Simulation summary

Q: What does rev-vdW-DF2 give for CCH2CH2CCCHCHC on the (111) surface of iridium precovered with 3.9 nitrogen atoms per nm² (surface cell area 1.03 nm²)?
A: The nearest surface Ir distance from adsorbate C is 2.00 angstrom and the maximum C–C bond distance in the adsorbate is 1.56 angstrom.